| Formula | Case | Functional | Remark | Fraction of electrons reflected into a different band |
|---|---|---|---|---|
| RhAl (CsCl-type) (100) plane, Al-terminated, no roughness or adsorbates | p(1×1) cell | r2SCAN | not checked against measurements | 0.01 |
| Al-terminated D022 Al3Nb(101) with a flat, clean surface | cut with its top layer 0.88 Å above the next (Al) layer, termination variant 1, primitive surface cell | r2SCAN | not checked against measurements | 0.07 |
| C49 TiSi₂(010)-Si surface, clean and flat | as-cut d_12 = 1.99 Å, second layer (Ti), 1x1 surface unit cell | r2SCAN | not checked against measurements | 0.03 |
| Si-terminated MnP-type NiSi(001) with a flat, clean surface | cut with its top layer 0.93 Å above the next (Si) layer, primitive surface cell | r2SCAN | not checked against measurements | 0.11 |
| Al/Pd-terminated B20 PdAl(100) with a flat, clean surface | terminated with the top layer 0.96 Å above the next (Al/Pd) layer, (1×1) surface cell | r2SCAN | not checked against measurements; leaves out conduction by topological surface states | 0.30 |
| CsCl-type RuAl(110) with an ordered adlayer of one H atom per primitive surface cell | p(1×1) cell | r2SCAN | not checked against measurements; the layer's order was imposed; the layer has no moiré or disorder to scatter from | 0.29 |
| Si-terminated fluorite NiSi2(111) with a flat, clean surface | as-cut d_12 = 0.78 Å, second layer (Ni), 1x1 surface unit cell | r2SCAN | not checked against measurements | 0.22 |